First-principles data

revPBE run on HfZrTi2O8 [C222] (remark: doubtful: it includes the strain energy of another functional's geometry) finished: alloy formation enthalpy from the I4̄m2 parent compounds HfTiO₄ and ZrTiO₄ = 0.421 meV per atom